- Si dangling bond bonded to two Si atoms and one Ge atom near the interface of a HfO₂/SiO₂ gate stack on strained Si₀.₅Ge₀.₅(001), Si₀.₅Ge₀.₅ at the in-plane lattice constant of Si, 0.5 Å into the Si0.5Ge0.5 from interface 1, the upper (001) face of Si0.5Ge0.5 against SiO2, total charge 0, reaction: Si• + H2 → Si-H + H: HSE06 + transition-state theory with a kT/h prefactor (remark: one path at one site in one model; the bonds that change differ from those named; the released atom ends up bonded, not free; this method missed its lab check) log10 kf (kf in s⁻¹, ZPE-corrected) at 125 °C -3.5, log10 kf (kf in s⁻¹, ZPE-corrected) at 400 °C 3.4, log10 of the reverse-reaction rate per second with zero-point vibrational energy correction, 125 °C -0.4, log10 of the reverse-reaction rate per second with zero-point vibrational energy correction, 400 °C 5.3
- Σ9 (221)[1-10] symmetric tilt grain boundary in diamond-cubic C: DFT (PBEsol) (remark: from thin grains and few k-points, so it can be tenths of an eV off) highest occupied level relative to the bulk VBM -0.17 eV, lowest empty level relative to the bottom of the bulk conduction band -0.03 eV
- gas-phase dissociation Htfac⁻ → CH3C(O)CHCCF3 + OH⁻, parent molecule: trifluoroacetylacetone (enol): ωB97M-V//ωB97X-D3(BJ) (remark: not checked against measurements) dissociation energy at 0 K 4.26 eV
- gas-phase reaction AsH2(OtBu) → AsH2 + OtBu: PBE0-D3(BJ) reactant As-O distance to the leaving group 1.782 Å, summed Wiberg-Mayer bond order to the departing ligand 0.85, relaxed stretching force constant of the bond being broken 347 N/m, sum of Bader atomic charges over the leaving ligand in the reactant -0.59 e, De (frozen fragment geometries) 282 kJ/mol
- a-InGaZnO₄ (cooling rate 3 K/ps), O atom (of a hydroxyl; neighbours Ga at 1.97 Å (which has 4 O), In at 2.19 Å (6 O); H at 0.969 Å; 0.97 Å from the defect) at interstitial H (charge -1; as a hydroxyl; nearest metals Ga at 2.4 Å, Ga at 2.5 Å, Zn at 2.5 Å, Ga at 2.8 Å and In at 2.8 Å): LAK on r2SCAN geometries (remark: such values missed their lab check; a learned potential made the glass; the structure isn't a minimum in HSE06; metals trap two of the electrons, and in HSE06 such forms are almost never as stable as charge +1; includes a lasting rearrangement of the glass) ¹⁷O NMR quadrupolar coupling parameter C_Q -6.79 MHz, quadrupolar asymmetry parameter ηQ 0.64
- Al₀.₆₇Sc₀.₃₃N (wurtzite), In content 8.33% of cation sites, stress-free, one quasi-random Al28Sc16In4N48 cell: r2SCAN+rVV10 cell volume per cation 23.81 Å³, axial ratio c/a 1.540, ū (cell-averaged internal parameter) 0.3931
- step in which adsorbed NbI₅ and adsorbed SiI₃ react to give adsorbed NbI₄ and adsorbed SiI₄ on Si-terminated NbSi₂(101̄2): RPBE//rev-vdW-DF2 (remark: this method puts whole depositions too far uphill; the surface itself rearranges) reaction energy with each species adsorbed separately 0.12 eV
- cleavage of the RuCl–F bond in gas-phase RuFCl: CCSD(T)//ωB97X-D3(BJ) (remark: not checked against measurements) bond dissociation energy (BDE) at 0 K 4.99 eV
- asymmetric 35.4° grain boundary (1 -4 1)/(-11 -4 5) (Σ27) in fluorite AuAl2: DFT (PBEsol) (remark: not checked against measurements) GBE 0.98 J/m2
- aqueous equilibrium [Bi(H2O)8]³⁺ ⇌ [Bi(OH)(H2O)5]²⁺ + 2 H2O + H⁺: ωB97M-V/SMD//B3LYP-D4 with no outer waters and a literature proton hydration energy (remark: this method missed its lab check; the method's mean absolute error on like measurements is 4.1 log units) pKa (25 °C) -4.0, ΔG° of reaction at 25 °C -22.7 kJ/mol
- bare Si(100), with buckled dimers (p(2×2)) versus dried amorphous SiO2, with strained, exposed Si and 1.4 free OH per nm², initial uptake of SiH3Cl with no inhibitor, precursor at 10 Pa: transition-state theory on rev-vdW-DF2//r2SCAN+rVV10 (no better than guessing on published processes) (remark: this method missed its lab check on sticking probabilities; first steps on ideal surfaces, not a film's selectivity; one patch of a glass that a learned potential made; the limits are for a further step that takes 1 s or no time; the slab has a lower form; this approach missed its lab check on selectivity) lower limit of log10 of the uptake-rate selectivity for bare Si over dried SiO₂ at 400 °C 1.5, lower limit of log10 of the uptake-rate selectivity for bare Si over dried SiO₂ at 500 °C 1.2, lower limit of log10 of the uptake-rate selectivity for bare Si over dried SiO₂ at 600 °C 0.1, upper limit of log10 S at 400 °C (S = uptake rate on bare Si divided by that on dried SiO₂) 3.7, upper limit of log10 S at 500 °C (S = uptake rate on bare Si divided by that on dried SiO₂) 3.0, upper limit of log10 S at 600 °C (S = uptake rate on bare Si divided by that on dried SiO₂) 2.9
- CH₃CH₂CH₂C adsorbed on the Pt(111) surface: rev-vdW-DF2 Bader charge on the adsorbate (net) -0.02 e, Δφ on adsorption at 1.29 nm² per adsorbate -0.59 eV, largest harmonic frequency of the adsorbed species 3008 cm-1